First-principles data

- tetragonal SrHBr(001)/rhombohedral InGaZnO4(11-20): r2SCAN+rVV10 with HSE06 band edges valence band offset E_v(SrHBr) − E_v(InGaZnO4) 0.483 eV, conduction band offset E_c(SrHBr) − E_c(InGaZnO4) 2.27 eV
- Fm-3m KH(100) on Fm-3m RbH(100): r2SCAN+rVV10 with HSE06 band edges valence band offset E_v(KH) − E_v(RbH) -0.401 eV, conduction band offset E_c(KH) − E_c(RbH) 0.204 eV
- R-3c GaF3(10-14) on Fm-3m NaCl(110): r2SCAN+rVV10 with HSE06 band edges valence band offset E_v(GaF3) − E_v(NaCl) -3.52 eV, conduction band offset E_c(GaF3) − E_c(NaCl) -2.44 eV
- hexagonal Si3N4(10-10)/rhombohedral Sb2Te3(0001): r2SCAN+rVV10 with HSE06 band edges valence band offset E_v(Si3N4) − E_v(Sb2Te3) -1.94 eV, conduction band offset E_c(Si3N4) − E_c(Sb2Te3) 3.63 eV
- Pnma BaCu2Se2(101) on R-3m Sb2Te2Se(0001): r2SCAN+rVV10 with HSE06 band edges valence band offset E_v(BaCu2Se2) − E_v(Sb2Te2Se) -0.0258 eV, conduction band offset E_c(BaCu2Se2) − E_c(Sb2Te2Se) 1.46 eV
- Fm-3m CaSe(100) on P-3m1 CaMg2As2(10-11): r2SCAN+rVV10 with HSE06 band edges valence band offset E_v(CaSe) − E_v(CaMg2As2) -1.17 eV, conduction band offset E_c(CaSe) − E_c(CaMg2As2) -0.162 eV
- cubic NaCl(100)/rhombohedral RbTbS2(10-11): r2SCAN+rVV10 with HSE06 band edges (remark: 4f levels left out) valence band offset E_v(NaCl) − E_v(RbTbS2) -2.22 eV, conduction band offset E_c(NaCl) − E_c(RbTbS2) 1.34 eV
- rhombohedral Al2O3(0001)/palmierite-type Sr3V2O8(0001): r2SCAN+rVV10 with HSE06 band edges valence band offset E_v(Al2O3) − E_v(Sr3V2O8) -0.336 eV, conduction band offset E_c(Al2O3) − E_c(Sr3V2O8) 2.63 eV
- Fm-3m LiI(100) on F-43m ZrCoBi(110): r2SCAN+rVV10 with HSE06 band edges valence band offset E_v(LiI) − E_v(ZrCoBi) -3.01 eV, conduction band offset E_c(LiI) − E_c(ZrCoBi) 0.656 eV
- cubic LiCl(100)/rhombohedral CsICl2(12-32): r2SCAN+rVV10 with HSE06 band edges valence band offset E_v(LiCl) − E_v(CsICl2) -1.23 eV, conduction band offset E_c(LiCl) − E_c(CsICl2) 3.46 eV
- cubic ZnSe(110)/cubic CrN(100): r2SCAN+rVV10 with HSE06 band edges valence band offset E_v(ZnSe) − E_v(CrN) -0.239 eV, conduction band offset E_c(ZnSe) − E_c(CrN) 0.484 eV
- cubic SrTiO3(100)/rock-salt MgO(100): r2SCAN+rVV10 with HSE06 band edges valence band offset E_v(SrTiO3) − E_v(MgO) -0.425 eV, conduction band offset E_c(SrTiO3) − E_c(MgO) -3.78 eV [measured: the interface of MgO with SrTiO3: valence band offset 0 eV (in size)]
- I4/mmm Sr4P2O(001) on I-4 BAsO4(100): r2SCAN+rVV10 with HSE06 band edges valence band offset E_v(Sr4P2O) − E_v(BAsO4) 4.93 eV, conduction band offset E_c(Sr4P2O) − E_c(BAsO4) 0.0947 eV
- monoclinic Ga2Se3(010)/cubic Si(110): r2SCAN+rVV10 with HSE06 band edges valence band offset E_v(Ga2Se3) − E_v(Si) -1.04 eV, conduction band offset E_c(Ga2Se3) − E_c(Si) -0.100 eV
- tetragonal AgGaS2(101)/tetragonal AgAlS2(101): r2SCAN+rVV10 with HSE06 band edges valence band offset E_v(AgGaS2) − E_v(AgAlS2) 0.341 eV, conduction band offset E_c(AgGaS2) − E_c(AgAlS2) -0.580 eV
- cubic GaP(110)/tetragonal Si3Ge(112) [diamond structure (110)]: r2SCAN+rVV10 with HSE06 band edges valence band offset E_v(GaP) − E_v(Si3Ge) -0.635 eV, conduction band offset E_c(GaP) − E_c(Si3Ge) 0.753 eV
- P63mc PbI2(0001) [4H polytype] on P4/mmm K2PdCl4(100), fit 2: r2SCAN+rVV10 with HSE06 band edges valence band offset E_v(PbI2) − E_v(K2PdCl4) -0.522 eV, conduction band offset E_c(PbI2) − E_c(K2PdCl4) -1.37 eV
- zinc-blende BeTe(110)/monoclinic Ga2Se3(010), fit 2: r2SCAN+rVV10 with HSE06 band edges valence band offset E_v(BeTe) − E_v(Ga2Se3) 0.581 eV, conduction band offset E_c(BeTe) − E_c(Ga2Se3) 0.909 eV
- rock-salt NaI(100)/orthorhombic GeSe(100): r2SCAN+rVV10 with HSE06 band edges valence band offset E_v(NaI) − E_v(GeSe) -1.32 eV, conduction band offset E_c(NaI) − E_c(GeSe) 1.82 eV
- triclinic HfZrO4(110) [baddeleyite (110)]/hexagonal PrBr3(11-20): r2SCAN+rVV10 with HSE06 band edges (remark: 4f levels left out) valence band offset E_v(HfZrO4) − E_v(PrBr3) 1.03 eV, conduction band offset E_c(HfZrO4) − E_c(PrBr3) 2.08 eV
- cubic RbBr(110)/rhombohedral RbHoSe2(10-11): r2SCAN+rVV10 with HSE06 band edges (remark: 4f levels left out) valence band offset E_v(RbBr) − E_v(RbHoSe2) -2.14 eV, conduction band offset E_c(RbBr) − E_c(RbHoSe2) 0.653 eV
- R-3c TeO3(12-32) on P42/mnm TiO2(110): r2SCAN+rVV10 with HSE06 band edges valence band offset E_v(TeO3) − E_v(TiO2) -0.149 eV, conduction band offset E_c(TeO3) − E_c(TiO2) -0.377 eV
- cubic ZnGa2O4(100)/cubic CoCr2O4(100): r2SCAN+rVV10 with HSE06 band edges valence band offset E_v(ZnGa2O4) − E_v(CoCr2O4) -1.56 eV, conduction band offset E_c(ZnGa2O4) − E_c(CoCr2O4) -0.992 eV
- R-3m Bi2Te3(0001) on I-42d CuBS2(101): r2SCAN+rVV10 with HSE06 band edges valence band offset E_v(Bi2Te3) − E_v(CuBS2) -0.0402 eV, conduction band offset E_c(Bi2Te3) − E_c(CuBS2) -2.51 eV